formula & symmetry & system & theory & calculated band gap [eV] \\
\hline
Mo$_4$Nb$_2$W(100) & Fmm2 & 6.3 Å slab & HISS & 0.00 \\